First-principles data

1. SiC in Pmma: DFT-r2SCAN density of states within about 0.2 eV of the Fermi level 0.197 states/eV per atom, mean Fermi velocity 8.152 10⁵ m/s
2. LaPd₂Ge₃ in P6/mmm: WC density of states within about 0.2 eV of the Fermi level 0.408 states/eV per atom
3. BiSb3Se2Te4 in Imm2: DFT-r2SCAN density of states within about 0.2 eV of the Fermi level 0.575 states/eV per atom
4. Mg₂PtPd in Fm3̄m, -1% [111] uniaxial strain: DFT-r2SCAN density of states within about 0.2 eV of the Fermi level 0.346 states/eV per atom, mean Fermi velocity 8.125 10⁵ m/s, energy relative to the unstrained cell 0.952 meV/atom, uniaxial stress, positive in tension -1.960 GPa
5. Zr₂TiPdSi₄ in Pm, +1.5% [001] uniaxial strain: DFT-r2SCAN density of states within about 0.2 eV of the Fermi level 0.375 states/eV per atom, energy relative to the unstrained cell 0.903 meV/atom, uniaxial stress, positive in tension 1.252 GPa
6. WReSe₄ in P6̄m2, P = 6 GPa: rev-vdW-DF2 density of states within about 0.2 eV of the Fermi level 0.499 states/eV per atom
7. Co₃Pd in P6̄m2: DFT-PBE density of states within about 0.2 eV of the Fermi level 0.964 states/eV per atom, mean Fermi velocity 3.034 10⁵ m/s, spin polarisation near the Fermi level -67.28 %, largest spin moment on one atom 1.788 μB
8. Sr₂BiTaO₆ in P4/mmm: TPSS (remark: doubtful) density of states within about 0.2 eV of the Fermi level 0.105 states/eV per atom
9. Co₃Ge₂ in P6̄m2: DFT-r2SCAN density of states within about 0.2 eV of the Fermi level 0.968 states/eV per atom, spin polarisation near the Fermi level -58.21 %, largest spin moment on one atom 1.372 μB
10. SrNi₂ZrO₆ in P4/mmm, P = 12 GPa: AM05 density of states within about 0.2 eV of the Fermi level 0.243 states/eV per atom
11. CuCo₂AlO₄ in C2/m, P = 6 GPa: DFT (LDA) density of states within about 0.2 eV of the Fermi level 0.316 states/eV per atom
12. HfZrCu in I4mm: DFT-PBEsol density of states within about 0.2 eV of the Fermi level 0.536 states/eV per atom, mean Fermi velocity 4.077 10⁵ m/s
13. Cu3Au-type TaIr₃: MS2 density of states within about 0.2 eV of the Fermi level 0.327 states/eV per atom, mean Fermi velocity 6.387 10⁵ m/s
14. ordered MnS₀.₅Te₀.₅ in P6̄m2: PBE+D2 (remark: doubtful) density of states within about 0.2 eV of the Fermi level 0.133 states/eV per atom
15. TaMo2W4Al in P4/mmm: DFT-PBEsol density of states within about 0.2 eV of the Fermi level 0.761 states/eV per atom
16. ordered In₀.₇₅Ga₀.₂₅Sb in R3m: DFT-r2SCAN (remark: doubtful) density of states within about 0.2 eV of the Fermi level 0.016 states/eV per atom
17. CdCuGeSiO₆ in R3: WC density of states within about 0.2 eV of the Fermi level 0.302 states/eV per atom, spin polarisation near the Fermi level -98.82 %, largest spin moment on one atom 0.570 μB
18. PbSi₃C₂Ge₂ in Cmm2, -1% [001] uniaxial strain: DFT-PBE density of states within about 0.2 eV of the Fermi level 0.319 states/eV per atom, energy relative to the unstrained cell 0.537 meV/atom, uniaxial stress, positive in tension -0.856 GPa
19. AgCuPdSn in F4̄3m: DFT-PBEsol density of states within about 0.2 eV of the Fermi level 0.321 states/eV per atom, mean Fermi velocity 10.37 10⁵ m/s, elastic constant C11 132.6 GPa, elastic constant C12 137.5 GPa, elastic constant C44 60.41 GPa
20. RuNbO4 in Cmmm, -1.2% uniaxial strain along [010]: DFT-PBE density of states within about 0.2 eV of the Fermi level 0.649 states/eV per atom
21. B2 ZrRu in Pm-3m: revPBE density of states within about 0.2 eV of the Fermi level 0.315 states/eV per atom, mean Fermi velocity 5.927 10⁵ m/s
22. SrLuAl4Ge4 in P2/m, +0.8% biaxial strain in the (001) plane: DFT-PBEsol density of states within about 0.2 eV of the Fermi level 0.221 states/eV per atom
23. CuSbTe₂ in R3̄m: MS2 density of states within about 0.2 eV of the Fermi level 0.332 states/eV per atom, mean Fermi velocity 8.526 10⁵ m/s
24. SbTaP₂I₂ in P6̄m2, P = 1 GPa: DFT (LDA) density of states within about 0.2 eV of the Fermi level 0.410 states/eV per atom